Calculated properties

Within r2SCAN, an In atom (bonded to 4 O; to 5 O without the defect; 3.63 Å from the defect) at an O vacancy holding one H (charge +1; as H on metal; the missing O was bonded to 4 In; nearest metals In at 2.1 Å, In at 2.2 Å, In at 2.3 Å, In at 2.6 Å and In at 3.5 Å) in amorphous In-Ga-Zn oxide (In:Ga:Zn = 10:1:1) (remark: such values missed their lab check, which had only other elements; a learned potential made the glass) is found to have a quadrupole coupling constant C_Q of ¹¹⁵In of -295 MHz and an EFG asymmetry parameter η of 0.48.